Calculated properties

r2SCAN+SOC run on Sr3In4 (Immm) finished: volume = 34 A^3/atom
HSE12 run on Ti3AlB (Pm-3m) finished: density of states within about 0.2 eV of the Fermi energy = 0.373 states/eV per atom